Computed values

Crystal & Symmetry & System & Method & Remark & Result \\
\hline
Au$_2$CuZn$_4$ & R-3m & (0001) face, film thickness 20.4 Å & OFR2 & - & mean density of states in a window of roughly ±0.2 eV centred on E$_F$ 0.262 states/eV per atom \\
RuCoNiAl3 & P4mm & Si substituting for Al (next to 6 Al, 4 Co and 4 Ni), 1 in 12 & r²SCAN & - & mean density of states in a window of roughly ±0.4 eV centred on E$_F$ 0.366 states/eV per atom; spin polarization around the Fermi energy 8.87 %; net spin magnetisation per cell 1.808 μB; largest on-site spin moment 0.647 μB \\
AlO$_4$W & P2$_1$/c & (001) face, film thickness 10.0 Å & r²SCAN & - & WF 4.2 eV \\
CrO$_4$ScZn & Imma & - & r2SCAN+rVV10 & - & largest on-site spin moment 2.535 μB \\
N$_2$S$_2$Sr$_5$ & C2/m & (010) face, film thickness 7.3 Å & HSE06 & - & CBM depth below vacuum 2.0 eV \\
As$_3$Ti$_4$ & I-43d & - & PBEsol & - & mean density of states in a window of roughly ±0.4 eV centred on E$_F$ 0.784 states/eV per atom \\
cadmium indium oxide & I4$_1$/amd & vanadium replacing In, substitution level 1/8 & HLE16 & - & net spin magnetisation per cell 2 μB; largest on-site spin moment 2.138 μB \\
Ba$_3$O$_6$Ti$_2$ & I4/mmm & - & PBEsol & - & second-order elastic constant C$_{33}$ 144.4 GPa; second-order elastic constant C$_{44}$ 44.47 GPa; isotropic Poisson ratio (VRH) 0.285; longitudinal sound velocity v$_l$ (polycrystalline) 5.526 km/s; polycrystalline transverse sound velocity 3.029 km/s; Debye temperature from elastic constants 405.1 K \\
As$_2$Rb$_2$SSe$_3$ & P1 & Ge replacing As (Ge$_{As}$) (site 1 of 2), substitution level 1/8 & PBEsol & - & net spin magnetisation per cell 1 μB; largest on-site spin moment 0.173 μB \\
Mo$_2$Zn & P-3m1 & - & PET-MAD-S 1.6 (machine-learned potential) & - & K$_0$ 206 GPa \\
In$_3$Se$_4$ & C2/m & - & PET-OMat-S (machine-learned potential) & - & volume per atom 27 A^3/atom \\
Ga$_2$YZn & P4/mmm & neutral Ga antisite on the Zn site (Ga$_{Zn}$), 32-site supercell, all Δμ = 0 relative to the elemental phases & r²SCAN & - & ΔE$_f$ -0.3 eV \\
CGe$_3$ & R-3m & (11-20) face, film thickness 9.1 Å & r2SCAN+D3(BJ)-ATM & - & theoretical VBM–CBM gap 0.0 eV \\
orthorhombic copper metagermanate & - & atomically thin sheet, 2L & r2SCAN+D3(BJ) & not the ground state & CBM depth below vacuum 5.9 eV \\
Hf$_5$O$_2$Zn$_2$Zr & Amm2 & - & PBEsol & - & K$_0$ 157 GPa \\
In3AlP3As & Cm & neutral In vacancy (site 2 of 2), 32-atom cell, from the pure elements & SevenNet-l3i5 (machine-learned potential) & doubtful: the cell, or its vacuum, may be too small for this result & ΔE$_f$ 2.8 eV \\